Computed values

tetragonal MgCo$_4$P$_2$ in P4$_2$/mnm was studied in r2SCAN meta-GGA, where its average Mg Bader charge equals 1.69 e, its average Co Bader charge equals 0.01 e and its average P Bader charge equals -0.87 e. Within r2SCAN meta-GGA, cubic Mg$_6$Sb$_2$PN in Fm-3m is found to have a ΔH$_f$ of -0.65 eV/atom.